DFT results

r²SCAN+U predicts that Mn₂FeNbO₆ in R3 (element: Li) has an avg. E_bind of interstitial Li of 1.74 eV per atom, a mean lithium intercalation potential of 1.74 V, a relative volume change on filling with lithium of 6.4 %, a number of Li atoms inserted per formula unit of 1 and an energy above competing phases after full Li insertion of 48 meV per atom.
r²SCAN+U gives CuNiCo3O8 in Cm (element: Li) an avg. E_bind of interstitial Li of 5.02 eV per atom, a mean lithium intercalation potential of 5.02 V, a relative volume change on filling with lithium of 0.8 %, an energy above competing phases after full Li insertion of 15 meV per atom and an average Li intercalation voltage of 5.02 V.
r²SCAN+U predicts that MnO2 in C2/m (element: Li) has an avg. E_bind of interstitial Li of 3.38 eV per atom, a mean lithium intercalation potential of 3.38 V, a relative volume change on filling with lithium of 13.1 %, a number of Li atoms inserted per formula unit of 0.4 and an energy above competing phases after full Li insertion of 34 meV per atom.
r2SCAN meta-GGA predicts that Li₂Ti₃O₆ in C2/m (element: Li) has an avg. E_bind of interstitial Li of 1.65 eV per atom, a mean lithium intercalation potential of 1.65 V, a relative volume change on filling with lithium of -0.3 %, an energy above competing phases after full Li insertion of 26 meV per atom and a largest linear strain of the host on filling with lithium of 1.1 %.
r²SCAN+U gives Mn2TeO6 in P21/c (element: Li) an avg. E_bind of interstitial Li of 2.72 eV per atom, a mean lithium intercalation potential of 2.72 V, a relative volume change on filling with lithium of 16.8 %, a number of Li atoms inserted per formula unit of 2 and an energy above competing phases after full Li insertion of 75 meV per atom.
r²SCAN+U gives CoMnF₈ in P1̄ (element: Li) an avg. E_bind of interstitial Li of 6.99 eV per atom, a mean lithium intercalation potential of 6.99 V, a relative volume change on filling with lithium of 27.4 %, a number of Li atoms inserted per formula unit of 1 and an energy above competing phases after full Li insertion of 14 meV per atom.
r²SCAN+rVV10 gives β-V₂O₅ in P2₁/m (element: Li) an avg. E_bind of interstitial Li of 3.28 eV per atom, a mean lithium intercalation potential of 3.28 V, a relative volume change on filling with lithium of 10.6 %, a number of Li atoms inserted per formula unit of 1 and an energy above competing phases after full Li insertion of 29 meV per atom.
r²SCAN+U predicts that BaNi₂Ge₂O₈ in P1̄ (element: Li) has an avg. E_bind of interstitial Li of 3.94 eV per atom, a mean lithium intercalation potential of 3.94 V, a relative volume change on filling with lithium of -0.3 %, a number of Li atoms inserted per formula unit of 2 and an energy above competing phases after full Li insertion of 21 meV per atom.
r²SCAN+U gives Cr₅O₁₂ in Pbcn (element: Li) an avg. E_bind of interstitial Li of 3.18 eV per atom, a mean lithium intercalation potential of 3.18 V, a relative volume change on filling with lithium of 1.7 %, a number of Li atoms inserted per formula unit of 1 and an energy above competing phases after full Li insertion of 73 meV per atom.
r2SCAN meta-GGA predicts that AlVMoO₇ in Pnma has an avg. E_bind of interstitial Li of 2.54 eV per atom, a relative volume change on filling with lithium of -0.7 %, a mean lithium intercalation potential of 2.54 V, a number of Li atoms inserted per formula unit of 0.5 and an energy above competing phases after full Li insertion of 35 meV per atom.
r²SCAN+U predicts that CuVF8 in P-1 (element: Li) has an avg. E_bind of interstitial Li of 5.45 eV per atom, a mean lithium intercalation potential of 5.45 V, a relative volume change on filling with lithium of 4.4 %, a number of Li atoms inserted per formula unit of 1 and an energy above competing phases after full Li insertion of 30 meV per atom.
r²SCAN+U predicts that PdMoF₆ in R3̄ (element: Li) has an avg. E_bind of interstitial Li of 3.64 eV per atom, a mean lithium intercalation potential of 3.64 V, a relative volume change on filling with lithium of 5.2 %, a number of Li atoms inserted per formula unit of 1 and an energy above competing phases after full Li insertion of 108 meV per atom.
r²SCAN+U gives FeAlNbO₆ in P1 (element: Li) an avg. E_bind of interstitial Li of 5.23 eV per atom, a mean lithium intercalation potential of 5.23 V, a relative volume change on filling with lithium of 1.1 %, an energy above competing phases after full Li insertion of 57 meV per atom and an average Li intercalation voltage of 5.23 V.
r2SCAN meta-GGA gives Cu₂Cr₂O₇Cl₂ in C2/m (element: Li) an avg. E_bind of interstitial Li of 3.61 eV per atom, a mean lithium intercalation potential of 3.61 V, a relative volume change on filling with lithium of -2.1 %, a number of Li atoms inserted per formula unit of 1 and an energy above competing phases after full Li insertion of 63 meV per atom.
r²SCAN+U predicts that Mn₃CrO₈ in P1 (element: Li) has an avg. E_bind of interstitial Li of 3.69 eV per atom, a mean lithium intercalation potential of 3.69 V, a relative volume change on filling with lithium of 4.7 %, a number of Li atoms inserted per formula unit of 1 and an energy above competing phases after full Li insertion of 42 meV per atom.